free-standing ZrO2 slab (parent phase: tetragonal P42/nmc, orientation: (112), cation layers: 8), each surface loses 2 O per 37 Å² cell and gains 2 F per O lost, hkl referred to a 3.6 × 3.6 × 5.2 Å cell
functional: PBEsol on r2SCAN+rVV10 geometries
remark: not checked against measurements; the bare film is only metastable; it may have no barrier to the lower form; only metastable
E_sub per substitution of 2 F for one O on the pristine slab, using HF and producing H2O (negative when energetically favoured): -2.426 eV

isolated slab with 8 metal-atom layers built from bulk ferroelectric Pca21 Hf0.5Zr0.5O2 in the (101) orientation, polar c axis, alternating Hf/Zr planes, 1 × (F⁻ added to the positive face, O → F on the negative face) per 37 Å² surface cell
functional: r2SCAN+rVV10
remark: not checked against measurements; the bare film is only metastable
surface charge-pair formation energy E_f with respect to the clean film (per pair, HF in, H2O out, favorable if negative): -4.286 eV
ionisation energy minus that of the adsorbate-free film (taken from the bulk valence band edge, mean of both sides): 0.62 eV

a free-standing (011) film of 6 cation layers cut from polar orthorhombic (Pca21) HfO2, polar axis c, with 1 × (OH⁻ added on the positive face and H⁺ added on the negative face) per 37 Å² cell
functional: HSE06 on r2SCAN+rVV10 geometries
remark: not checked against measurements; the bare film is only metastable
adsorption energy ΔE_ads of H2O on the bare slab, normalized per pair of surface charges added (negative if stabilizing): -3.075 eV